1. InAlP<sub>2</sub> (P-4m2) doped with silicon to 6.8×10²⁰ cm⁻³ (6.25% of the indium sites), chemically ordered alloy, periodic neutral impurities, r2SCAN lattice of the undoped host, spin-orbit coupling neglected: HSE06 on r2SCAN geometries (remark: not checked against measurements) dopant-induced VB edge shift (host-core reference) -0.050 eV, VBM spectral weight 95 %, Si contribution to the valence band maximum 0.3 %, dopant-induced CB edge shift (host-core reference) -0.096 eV, Bloch spectral weight of the CB edge 94 %, Si character at the bottom of the conduction band 4.2 %
2. InGaZnO4 (R3m) with V on 11.1% of the Ga sites (1.4×10²¹ cm⁻³), crystal with Ga and Zn in separate layers, periodic array of neutral dopants, at the undoped r2SCAN lattice, site symmetry m, no spin-orbit coupling: r2SCAN meta-GGA (remark: not checked against measurements; another form is close in energy, and other methods may prefer it) dopant-induced VB edge shift (host-core reference) 0.028 eV, VBM spectral weight 96 %, V contribution to the valence band maximum 0.8 %, difference in valence band edge energy between spin channels (minority minus majority) 0.024 eV, dopant-induced CB edge shift (host-core reference) 0.112 eV, Bloch spectral weight of the CB edge 97 %
3. AlN (P63mc) with O on 2.78% of the N sites (1.3×10²¹ cm⁻³), periodic array of neutral dopants, at the undoped r2SCAN lattice, no spin-orbit coupling: TASK on r2SCAN geometries (remark: not checked against measurements) dopant-induced VB edge shift (host-core reference) -0.062 eV, VBM spectral weight 97 %, O contribution to the valence band maximum 0.4 %, dopant-induced CB edge shift (host-core reference) -0.324 eV, Bloch spectral weight of the CB edge 89 %, O character at the bottom of the conduction band 5.8 %
4. InAlP<sub>2</sub> (P-4m2) doped with germanium to 6.8×10²⁰ cm⁻³ (6.25% of the indium sites), chemically ordered alloy, periodic neutral impurities, r2SCAN lattice of the undoped host, spin-orbit coupling neglected: LAK on r2SCAN geometries (remark: not checked against measurements) dopant-induced VB edge shift (host-core reference) -0.027 eV, VBM spectral weight 98 %, Ge contribution to the valence band maximum 0.4 %, difference in valence band edge energy between spin channels (minority minus majority) 0.015 eV, dopant-induced CB edge shift (host-core reference) -0.053 eV, Bloch spectral weight of the CB edge 96 %
5. InAs (F-43m) at a substitutional Sn doping level of 5.6×10²⁰ cm⁻³ (As-site dopant fraction x = 3.12%), regular array of uncharged dopant atoms, r2SCAN+rVV10-optimized cell of the undoped host, spin-orbit effects omitted: TASK on r2SCAN geometries (remark: not checked against measurements) dopant-induced VB edge shift (host-core reference) 0.218 eV, VBM spectral weight 79 %, Sn contribution to the valence band maximum 13 %, dopant-induced CB edge shift (host-core reference) 0.094 eV, Bloch spectral weight of the CB edge 97 %, Sn character at the bottom of the conduction band 1.1 %
6. InAlP<sub>2</sub> (P-4m2) doped with cadmium to 3.4×10²⁰ cm⁻³ (3.12% of the indium sites), chemically ordered alloy, periodic neutral impurities, r2SCAN lattice of the undoped host, spin-orbit coupling neglected: r2SCAN meta-GGA (remark: not checked against measurements) dopant-induced VB edge shift (host-core reference) 0.070 eV, VBM spectral weight 88 %, Cd contribution to the valence band maximum 3.3 %, dopant-induced CB edge shift (host-core reference) 0.029 eV, Bloch spectral weight of the CB edge 99 %, Cd character at the bottom of the conduction band 0.6 %
7. Zn2SnO4 (P4122) with Cl on 1.56% of the O sites (7.7×10²⁰ cm⁻³), periodic array of neutral dopants, site beside 3 Zn and 1 Sn, at the undoped r2SCAN lattice, no spin-orbit coupling: TASK on r2SCAN geometries (remark: not checked against measurements) dopant-induced VB edge shift (host-core reference) -0.028 eV, VBM spectral weight 96 %, Cl contribution to the valence band maximum 0.2 %, dopant-induced CB edge shift (host-core reference) -0.038 eV, Bloch spectral weight of the CB edge 99 %, Cl character at the bottom of the conduction band 0.8 %
8. GaAs (F-43m) at a substitutional Pb doping level of 6.9×10²⁰ cm⁻³ (Ga-site dopant fraction x = 3.12%), periodically repeated neutral dopants, lattice constants fixed at the undoped r2SCAN values, no SOC: r2SCAN meta-GGA (remark: not checked against measurements; its carriers are neither clearly free nor bound) dopant-induced VB edge shift (host-core reference) -0.005 eV, VBM spectral weight 98 %, Pb contribution to the valence band maximum 1.2 %, difference in valence band edge energy between spin channels (minority minus majority) 0.004 eV
9. In-site-doped InGaZnO<sub>4</sub> (R3m, Zr/(Zr + In) = 4 at.%, N_Zr = 4.9×10²⁰ cm⁻³), non-SOC calculation, crystal with distinct Ga and Zn layers, ordered array of charge-neutral dopants, undoped lattice constants from r2SCAN: LAK on r2SCAN geometries (remark: not checked against measurements) dopant-induced VB edge shift (host-core reference) -0.004 eV, VBM spectral weight 99 %, Zr contribution to the valence band maximum 0.0 %, dopant-induced CB edge shift (host-core reference) 0.027 eV, Bloch spectral weight of the CB edge 99 %, Zr character at the bottom of the conduction band 0.3 %
10. ZnSe (F-43m) at a substitutional Al doping level of 3.4×10²⁰ cm⁻³ (Zn-site dopant fraction x = 1.56%), periodically repeated neutral dopants, lattice constants fixed at the undoped r2SCAN values, no SOC: r2SCAN meta-GGA (remark: not checked against measurements) dopant-induced VB edge shift (host-core reference) -0.025 eV, VBM spectral weight 97 %, Al contribution to the valence band maximum 0.0 %, dopant-induced CB edge shift (host-core reference) -0.037 eV, Bloch spectral weight of the CB edge 99 %, Al character at the bottom of the conduction band 1.0 %
11. diamond-structure Si (Fd-3m) in which Zn replaces 1.56% of the atoms (N_Zn = 7.7×10²⁰ cm⁻³), periodically repeated neutral dopants, lattice constants fixed at the undoped r2SCAN values, no SOC: r2SCAN meta-GGA (remark: not checked against measurements) dopant-induced VB edge shift (host-core reference) 0.308 eV, VBM spectral weight 76 %, Zn contribution to the valence band maximum 9.8 %, dopant-induced CB edge shift (host-core reference) 0.088 eV, Bloch spectral weight of the CB edge 98 %, Zn character at the bottom of the conduction band 1.1 %
12. 2H-phase MoSe<sub>2</sub> (P63/mmc) with 4.17% Re-for-Mo substitution (dopant concentration 6.7×10²⁰ cm⁻³), bulk layered host at its undoped r2SCAN+rVV10 lattice constants, regularly spaced neutral dopants, without spin-orbit effects: TASK on r2SCAN+rVV10 geometries (remark: not checked against measurements) dopant-induced VB edge shift (host-core reference) -0.035 eV, VBM spectral weight 99 %, Re contribution to the valence band maximum 2.3 %, dopant-induced CB edge shift (host-core reference) -0.044 eV, Bloch spectral weight of the CB edge 90 %, Re character at the bottom of the conduction band 9.1 %
13. Hf-doped In<sub>2</sub>O<sub>3</sub> (Ia-3, 4.8×10²⁰ cm⁻³, 1.56% of In sites substituted), periodically repeated neutral dopants, site with 6 O neighbors and point symmetry 2, r2SCAN lattice constants of the pristine host, no SOC: LAK on r2SCAN geometries (remark: not checked against measurements; another form is close in energy, and other methods may prefer it) dopant-induced VB edge shift (host-core reference) -0.022 eV, VBM spectral weight 96 %, Hf contribution to the valence band maximum 0.0 %, dopant-induced CB edge shift (host-core reference) 0.017 eV, Bloch spectral weight of the CB edge 99 %, Hf character at the bottom of the conduction band 0.4 %
14. Ge-doped BAs (F-43m, 3.12% of B sites substituted, 1.1×10²¹ cm⁻³), periodically repeated neutral dopants, lattice constants fixed at the undoped r2SCAN values, no SOC: TASK on r2SCAN geometries (remark: not checked against measurements) dopant-induced VB edge shift (host-core reference) -0.033 eV, VBM spectral weight 99 %, Ge contribution to the valence band maximum 1.9 %, dopant-induced CB edge shift (host-core reference) -0.125 eV, Bloch spectral weight of the CB edge 97 %, Ge character at the bottom of the conduction band 5.2 %
15. rutile GeO<sub>2</sub> (P42/mnm) doped with Hf on 4.17% of the Ge sites (1.5×10²¹ cm⁻³), periodically repeated neutral dopants, lattice constants fixed at the undoped r2SCAN values, no SOC: r2SCAN meta-GGA (remark: not checked against measurements) dopant-induced VB edge shift (host-core reference) -0.011 eV, VBM spectral weight 99 %, Hf contribution to the valence band maximum 0.1 %, dopant-induced CB edge shift (host-core reference) 0.210 eV, Bloch spectral weight of the CB edge 94 %, Hf character at the bottom of the conduction band 0.6 %
16. P-3m1 HfS<sub>2</sub> doped with 6.2×10^20 cm^-3 V on Hf sites (4.17% substitution), bulk layered host at its undoped r2SCAN+rVV10 lattice constants, regularly spaced neutral dopants, without spin-orbit effects: LAK on r2SCAN+rVV10 geometries (remark: not checked against measurements) dopant-induced VB edge shift (host-core reference) 0.021 eV, VBM spectral weight 99 %, V contribution to the valence band maximum 0.4 %, difference in valence band edge energy between spin channels (minority minus majority) -0.009 eV, dopant-induced CB edge shift (host-core reference) 0.001 eV, Bloch spectral weight of the CB edge 73 %